Calculated properties

| Compound | Case | Theory | Remark | Result |
|---|---|---|---|---|
| the reaction Mo(CH2CHCH2)Cp(CO)2* → Mo(cyclo[CCHCHCHCH])(CH2CHCH2)(CO)2* + H* on Mo(110) precovered with 11.4 H per nm² | 1.75 nm² cell | rev-vdW-DF2 | this method missed its lab check on clean surfaces' barriers; an adsorbed state may be short-lived | activation barrier relative to the adsorbed reactant 1.78 eV |
| the reaction CCN* → C2* + N* on Ni-terminated δ-Ni2Si(100) (axes b < a < c) | - | optB88-vdW//rev-vdW-DF2 | the same calculation in rev-vdW-DF2 missed its lab check | activation barrier relative to the adsorbed reactant 1.85 eV |
| reaction CHCHC(C(C)(CH))CHCHC* → CHCHCCHCHC* + CHCC* on Ru(10-11) | - | rev-vdW-DF2 | this method missed its lab check | activation barrier relative to the adsorbed reactant 1.02 eV |
| the reaction Ir(CH2CHCHCH2)* → Ir(CH2CHCCH2)* + H* on Ir(111) | - | RPBE//rev-vdW-DF2 | - | activation barrier relative to the adsorbed reactant 1.35 eV |
| reaction dmap* → CH3CHCH2N(CH3)CH3* + O* on Al-terminated θ-CuAl2(001) | dmap: 1-dimethylamino-2-propoxide | optB88-vdW//rev-vdW-DF2 | the same calculation in rev-vdW-DF2 missed its lab check; a structure isn't fully relaxed | activation barrier relative to the adsorbed reactant 0.94 eV |
| the reaction CH4* → CH3* + H* on Si-terminated Mo5Si3(110) | - | optB88-vdW//rev-vdW-DF2 | the same calculation in rev-vdW-DF2 missed its lab check | activation barrier relative to the adsorbed reactant 1.19 eV; transition-state energy relative to the gas-phase reactant 1.00 eV |
| the reaction Al(CH3)3F* → Al(CH3)2F* + CH3* on Al-terminated Al3Ta(110) | - | r2SCAN+rVV10//rev-vdW-DF2 | the same calculation in rev-vdW-DF2 missed its lab check | activation barrier relative to the adsorbed reactant 0.28 eV |
| the reaction Ta(CH3)3Cl* → Ta(CH3)2Cl* + CH3* on N-terminated ε-TaN(10-11) | - | rev-vdW-DF2 | this method missed its lab check | activation barrier relative to the adsorbed reactant 0.46 eV |